DFT results

Ni2Ru2CoRh (Cm, no. 8); HSEsol (remark: doubtful: it includes the strain energy of another functional's geometry); energy of mixing from RhCo3Ni2 and RhRu3Ni2 in the Amm2 structure -53.87 meV/atom